Computed values

Formula	Space group	Method	Reflectance at 450 nm [%]	Reflectance at 550 nm [%]	Reflectance at 633 nm [%]	Reflectance at 650 nm [%]
Ba5Pb3	I4/mcm	DFT-r2SCAN	43	45	49	48
Co<sub>2</sub>AuAl<sub>3</sub>	P4/mmm	DFT-r2SCAN	45	43	42	43
MgPt5	Cmmm	DFT-r2SCAN	66	70	71	71
YAgZn2	Fm-3m	DFT-r2SCAN	39	45	61	60
Mg<sub>2</sub>AgAu	P4/mmm	DFT-r2SCAN	86	84	78	76
Ag<sub>5</sub>Au<sub>2</sub>Al	Pbam	DFT-r2SCAN	76	80	82	82
Li6Eu2P5	I4/mmm	DFT-r2SCAN	33	27	25	25
Ag<sub>4</sub>Au<sub>4</sub>Ga	I4/mmm	DFT-r2SCAN	57	77	85	86
Ac3V2N6	I4/mmm	DFT-r2SCAN	33	33	35	35
Ti<sub>2</sub>Co<sub>3</sub>In	P4/mmm	DFT-r2SCAN	52	51	54	53
Ca<sub>3</sub>Pd<sub>2</sub>Bi<sub>3</sub>	Cmcm	r²SCAN+rVV10	46	44	45	45
CaLaRh<sub>2</sub>	Fm-3m	DFT-r2SCAN	45	46	49	52
Pd<sub>5</sub>Cd	Cmmm	DFT-r2SCAN	59	65	68	69
MgAu<sub>2</sub>Sn	Pm	DFT-r2SCAN	73	75	77	77
Y<sub>6</sub>PdAs<sub>2</sub>Se<sub>3</sub>	C2/m	DFT-r2SCAN	26	23	23	25
Sc2Pt2Zn	P4/mbm	DFT-r2SCAN	51	55	56	56
La<sub>5</sub>Ru<sub>3</sub>Ge<sub>2</sub>	I2<sub>1</sub>3	DFT-r2SCAN	51	55	56	55
LaAgZn	Imm2	DFT-r2SCAN	53	64	66	66
Zr2Ni3Si5	Ibam	DFT-r2SCAN	48	50	53	53
Sc<sub>5</sub>TaC<sub>4</sub>	C2/m	DFT-r2SCAN	32	42	50	51
CaAu<sub>2</sub>In	P6<sub>3</sub>/mmc	DFT-r2SCAN	43	70	74	75
LiCuAu<sub>2</sub>	P4/mmm	DFT-r2SCAN	56	63	80	82
Y<sub>2</sub>ScAl	P4/mmm	DFT-r2SCAN	47	55	60	62
SrPdSn	C2/m	DFT-r2SCAN	41	51	57	58